First-principles data

We ran r2SCAN+rVV10 with HSE06 band edges on a substitutional Na impurity at the Mg site in ordered Mg0.5Zn0.5Se (P-4m2) (alloy with an ordered atomic arrangement) (remark: this method missed its lab check) and found that its highest thermodynamically stable charge state is 1 e and its lowest stable charge state is -1 e. We ran r2SCAN on an excess V atom in non-crystalline Ta50C25N25 (inserted into the largest voids, then relaxed, average over sites) (remark: this method missed its lab check; a learned potential made the glass; an estimate, as the glass settled further at some sites; the glass settled further at some sites; single hops understate the barrier to diffusion) and found that its solution energy at the saddle point of the lowest-barrier hop, relative to bulk V is 1.65 eV. We ran DD-PBE0 on HSE06 geometries on a Li–Zn defect pair (Li_Zn–Zn_Ga) in IGZO (InGaZnO4) (P2/m) (Ga and Zn ordered in rows, charge +1, spin 3/2, about C1 symmetry, nucleus: O with 1 Ga at 1.93 Å and 2 Zn at 2.06 to 2.08 Å, 5.87 Å from the atom with the most spin) and found that its isotropic hyperfine interaction with the oxygen-17 nucleus is -16.9 MHz, its axial component of the ¹⁷O hyperfine tensor, (A∥ − A_iso)/2 is -38.7 MHz, its ¹⁷O C_Q is -11.7 MHz and its spin-up minus spin-down electron count in the atom's Voronoi cell is 0.749 electrons. We ran r2SCAN+rVV10//rev-vdW-DF2 on the reaction cyclo[C(C)CHCHCHCH]* → CHCHC(C)CHCH* on Si-terminated HfSi(210) (axes b < c < a) (remark: not checked against measurements) and found that its ΔE_r (each adsorbed species calculated separately) is 0.45 eV. We ran PBEsol on antipolar orthorhombic (Pbca) Hf0.5Zr0.5O2 with Sr on 3.12% of the cation sites and compensating vacancies on 1.56% of the O sites (clamped to the polar phase's (111) plane at 0% biaxial strain, in its own lowest orientation, one quasi-random Zr16Hf15SrO63 cell) (remark: not checked against measurements) and found that its energy referenced to the polar Pca21 film is -12.4 meV per formula unit. We ran r2SCAN on a Zn atom (bonded to 4 O; 2.81 Å from the defect) at an O vacancy (charge +2; the missing O was bonded to 1 Ga and 3 Zn; nearest metals Zn at 1.7 Å, Ga at 2.3 Å, Ga at 2.6 Å, Zn at 2.8 Å and Zn at 2.8 Å) in amorphous 1:3:6 indium-gallium-zinc oxide (remark: not checked against measurements; a learned potential made the glass; includes a lasting rearrangement of the glass; without the cell's charged background, about 0.2 eV higher per unit of positive charge; with the core hole its sign may differ) and found that its Zn 1s binding energy shift in the initial-state approximation, relative to the Zn mean in the pristine film is 0.40 eV and its defect-induced initial-state shift in the Zn 1s binding energy of the same atom is 0.11 eV. When a Si atom (bonded to N and 3 C) of intact adsorbed SiMe3(NMe2) on clean amorphous Al2O3 surface (adsorbed at an areal density of 0.90/nm²) is calculated with r2SCAN+rVV10 (remark: one small patch, and a learned potential made the glass; at best metastable, as a reacted form is lower), the d(Si–N) is 1.83 angstrom, the smallest bond length d(Si–C) is 1.86 angstrom, the longest Si–C bond length is 1.87 angstrom and the height along the surface normal, measured from the adsorbate-free slab's topmost heavy atom is 2.7 angstrom. When the surface reaction CH2CC(O)O* + O* ⟶ CHCC(O)O* + OH* on the Ir(100) slab is calculated with RPBE//rev-vdW-DF2 (remark: not checked against measurements), the ΔE_r (each adsorbed species calculated separately) is -0.22 eV.